Calculated properties

Formula	Symmetry	System	Method	Remark	Result
YHfB₄	P-3m1	titanium replacing hafnium, site fraction 1/9	r2SCAN	-	density of states within about 0.4 eV of the Fermi energy 0.218 states/eV per atom
BiNbO4	P-1	Si substituting for Bi (6-fold site), 1 in 4	r2SCAN	-	net spin magnetisation per cell 1 μ_B; highest spin moment of any atom 0.153 μ_B
AsTe2	P21	-	PBEsol+D3	-	calculated highest occupied to lowest unoccupied eigenvalue gap 0.000 eV
AlIn4P2Sb3	Cm	-	PBEsol	-	enthalpy of formation -0.1 eV per atom
CdZnSe₂	C2	neutral native zinc interstitial, simulation box of 36 atoms	r2SCAN	-	largest displacement magnitude among host-lattice atoms 0.188 Å
SrWO4	P2/c	(010) surface, 17.3 Å film	LDA	-	ionization potential (IP) 7.2 eV
GaAl5P6	R3	-	DD-RSH-CAM	-	calculated largest Eg near the Fermi energy 2.716 eV; calculated highest occupied to lowest unoccupied eigenvalue gap 2.716 eV
(001)-oriented Zr₂InN surface	Cmcm	6.9 Å thick	HSEsol	-	density of states within about 0.2 eV of the Fermi energy 0.487 states/eV per atom
Sn₃Si₃N₈	C2	neutral vacant nitrogen site (site 3 of 4), simulation box of 28 atoms	mBEEF	-	net spin magnetisation per cell 0.999 μ_B; highest spin moment of any atom 0.174 μ_B
In₄Ga₂Te₃Se₃	P3m1	neutral gallium-on-selenium antisite defect (site 2 of 3), simulation box of 36 atoms	r2SCAN+D3(BJ)	-	net spin magnetisation per cell 1 μ_B; highest spin moment of any atom 0.180 μ_B
Ga2SeTe2	Cm	Sb substituting for Te, 1 in 14	LDA	doubtful: it includes the strain energy of another functional's geometry	ΔE_sub 1.0 eV
delta′-Ti₂N	I4₁/amd	cadmium replacing titanium, site fraction 1/20	HSE06	-	density of states within about 0.4 eV of the Fermi energy 0.330 states/eV per atom
Ir₄Co₆NiPtAl₄	Fmmm	-	r2SCAN	doubtful	enthalpy of formation -0.4 eV per atom
MgVO₃	Cmcm	iron replacing vanadium, site fraction 1/8	r2SCAN	-	lattice constant a 5.249 Å; cell length b 10.13 Å; c 5.223 Å; mean dopant–nearest-neighbour distance 1.727 Å; atomic volume change ΔΩ/Ω0 0.160 %
Cs2BaCd2Te4	C2/m	(010) surface, 4.7 Å film	PET-OMat-S (machine-learned potential)	-	E_surf 0.2 J/m2
Rb₂MgCdF₆	Fm-3m	copper replacing cadmium, site fraction 1/4	MACE-MPA-0 (machine-learned potential)	-	ΔE_sub 2.4 eV
SrCu2Sn	R-3m	-	PET-MAD-S 1.6 (machine-learned potential)	-	enthalpy of formation -0.3 eV per atom
(010)-oriented OsBiSe surface	P2₁/c	12.8 Å thick	HSE06	-	calculated bandgap energy 0.4 eV
(110)-oriented TiCoNiCu surface	P4mm	4.2 Å thick	EAM (force field)	-	E_surf 1.7 J/m2
Y5Ge3	P63/mcm	Pd substituting for Ge, 1 in 12	PBEsol	-	ΔE_sub 1.1 eV
MgSc₂N	P6₃/mmc	-	PET-OMAD-S (machine-learned potential)	-	enthalpy of formation -1.1 eV per atom
K₄Ba₄Hg₄Bi₃Sb	P-43m	-	SevenNet-l3i5 (machine-learned potential)	-	enthalpy of formation -0.6 eV per atom
(110)-oriented Tl₂S₂Te surface	Cmc2₁	5.9 Å thick	PET-MAD-S 1.6 (machine-learned potential)	-	E_surf 0.2 J/m2
(10-10)-oriented ScAg₂InO₄ surface	P-3m1	8.4 Å thick	HSE06	-	E_surf 0.7 J/m2
Mo₃S₃Se₂Te	P3m1	neutral native tellurium interstitial, simulation box of 36 atoms	r2SCAN+D3(BJ)	-	largest displacement magnitude among host-lattice atoms 3.449 Å
In₂Sb₄Se₄Te₅	-	2D slab	BEEF-vdW	doubtful	conduction band minimum below the vacuum level 4.9 eV
(001)-oriented Ti₂Sn surface	I4/mmm	9.0 Å thick	vdW-DF2	doubtful: it includes the strain energy of another functional's geometry	E_surf 2.6 J/m2
antiperovskite La3InN	Pm-3m	neutral N vacancy, 40-atom cell, from the pure elements	r2SCAN	doubtful	E_form 4.2 eV
YSc₃Ni₄	R-3m	neutral scandium-on-nickel antisite defect (11-fold site), simulation box of 32 atoms	HSE06	-	density of states within about 0.4 eV of the Fermi energy 0.554 states/eV per atom
Co₃In₂O₈	C2/m	-	r2SCAN+rVV10	doubtful: it includes the strain energy of another functional's geometry	enthalpy of formation -1.5 eV per atom
Sc4AsTe3	I4/mmm	-	PET-MAD-S 1.6 (machine-learned potential)	-	modulus of rigidity (Hill average) 32.95 GPa; Young's modulus E in the Hill approximation 84.47 GPa; elastic modulus C11 159.1 GPa; elastic modulus C12 23.77 GPa; elastic modulus C13 26.52 GPa; elastic modulus C33 114.8 GPa
BeSnPAs	Cc	Al substituting for Be, 1 in 8	r2SCAN+D3(BJ)-ATM	-	calculated largest Eg near the Fermi energy 0.968 eV; calculated highest occupied to lowest unoccupied eigenvalue gap 0.000 eV